DFT results

Nb4Cr4CN3 (Amm2) | HSE06 | N(E) within ~0.4 eV of E_F: 0.269 states/eV per atom
Ga3Al3NAs5 (Pm), neutral Ga-on-Al antisite (next to 1 N), 24-atom cell, from the pure elements | PBEsol | E_form: 0.6 eV
ordered Zr0.5Ti0.5Se2 (P2/m), bismuth dopant on a zirconium site, on 1 of 4 sublattice sites | LDA | N(E) within ~0.4 eV of E_F: 0.270 states/eV per atom
ordered Sn0.25Si0.75 (Pmmn), (100) slab, H-terminated 10.1 Å slab | HISS+SOC | calculated band gap E_g: 2.0 eV
AgHS (Ama2), (110) surface, 8.6 Å film | LDA (remark: doubtful: it includes the strain energy of another functional's geometry) | surface energy: 0.3 J m-2
TiMoS4 (P-6m2) | MS2 (remark: doubtful: the average over energy may be far from the value at the Fermi level itself, and can even change the other way) | N(E) within ~0.4 eV of E_F: 0.253 states/eV per atom
ScAgTe2O8 (Cmmm), (010) surface, 10.7 Å film | HSE03 | ionization potential: 6.5 eV
PdAuAg4 (C2/m), (010) surface, 6.1 Å film | r2SCAN (remark: doubtful) | N(E) within ~0.2 eV of E_F: 0.289 states/eV per atom
Y3Cu9ZnGa5 (R32), middle pair | HSE06 | N(E) within ~0.4 eV of E_F: 0.388 states/eV per atom
BaAgSn (P4/nmm), (100) surface, 12.2 Å film | r2SCAN+SOC | surface energy: 0.6 J m-2
KGaH (C2/m), Cs substituting for K, 1 in 24 | r2SCAN | calculated occupied-unoccupied gap: 0.000 eV
RuFeAl2 (Fm-3m), (110) slab, 4.1 Å thick film | PBEsol+SOC | surface energy: 2.3 J m-2
MoMn2Ga (P4/mmm) | WC (remark: doubtful) | N(E) within ~0.2 eV of E_F: 1.209 states/eV per atom | Fermi-surface average of v_F: 1.989 10⁵ m/s | spin polarisation near the Fermi level: 23.32 % | max. atomic spin moment m_s: 2.315 μB
ScZrGe (P4/nmm), (001) slab, 7.5 Å thick film | HSE06 | calculated band gap E_g: 0.0 eV
CuFeS2 (I-42d) | N12 (remark: not the ground state; doubtful) | N(E) within ~0.4 eV of E_F: 0.806 states/eV per atom
Co6Ga5Ge (Cmmm) | PBEsol | cell volume per atom: 12 Å³ per atom
Zn12In (I4/mmm) | BLYP | N(E) within ~0.4 eV of E_F: 0.298 states/eV per atom
SrRuOsO6 (P312), (11-20) slab, 10.5 Å thick film | PBEsol | net spin moment: 0.1 μB per atom
PbFCl-type NdSF | r2SCAN (remark: doubtful: the cell isn't fully relaxed) | max. atomic spin moment m_s: 2.976 μB
Ir2Co3 (I4/mmm) | PET-OMat-S (machine-learned potential) | elastic stiffness coefficient c44: 177.5 GPa | ν_H: 0.247 | speed of sound (longitudinal, polycrystalline): 5.196 km s⁻¹ | transverse acoustic velocity v_T in polycrystalline form: 3.010 km s⁻¹ | Debye temperature (elastic): 429.1 K
CsCaHF2 (P4/mmm), bismuth dopant on a calcium site, on 1 of 6 sublattice sites | r2SCAN0 | calculated occupied-unoccupied gap: 2.828 eV | net spin magnetic moment per cell: 1 μB | max. atomic spin moment m_s: 0.187 μB
SrRh2As2 (I4/mmm), (100) surface, 6.0 Å film | HSE06 | workfunction: 4.2 eV
ordered In0.25Al0.75Sb (P-4m2), tin dopant on an antimony site (next to 4 Al), on 1 of 16 sublattice sites | r2SCAN | a-axis length: 4.416 Å | cell length c: 12.65 Å | ⟨d_NN⟩ (dopant site, 4-fold coordination): 2.674 Å | ΔV/V (per-atom volumes): 0.160 %
BaPdAlSi2 (I-4m2) | PET-OMAD-S (machine-learned potential) | cell volume per atom: 20 Å³ per atom
ordered HfTaS1.5Se2.5 (Pm), nanosheet, 1 monolayer | rMS-RPBEl | calculated band gap E_g: 0.0 eV
Pd12CuIn3 (P4/mmm), Hg substituting for In (site 1 of 2), 1 in 6 | HSE06 | substitution energy E_sub: 1.4 eV
Pb2CdSe3 (P-3m1), (10-10) slab, 3.6 Å thick film | mBEEF | calculated band gap E_g: 0.9 eV
CoNi4Si10 (C2/m), neutral cobalt antisite on the silicon site (site 1 of 5), simulation box of 45 atoms | r2SCAN | N(E) within ~0.4 eV of E_F: 0.254 states/eV per atom
cesium hexachlororuthenate(IV) (Cs2RuCl6) (Fm-3m), strontium dopant on a cesium site, on 1 of 8 sublattice sites | MGGAC | net spin magnetic moment per cell: 7 μB | max. atomic spin moment m_s: 1.594 μB
thortveitite-type cobalt pyrophosphate, bismuth dopant on a cobalt site, on 1 of 6 sublattice sites | r2SCAN | substitution energy E_sub: 1.1 eV
ScAu4 (I4/m), (001) slab, 6.0 Å thick film | r2SCAN (remark: doubtful) | N(E) within ~0.2 eV of E_F: 0.409 states/eV per atom
In4Sn3O12 (P1), mercury dopant on an indium site (site 3 of 4), on 1 of 8 sublattice sites | r2SCAN+D3(BJ) | net spin magnetic moment per cell: 1 μB | max. atomic spin moment m_s: 0.239 μB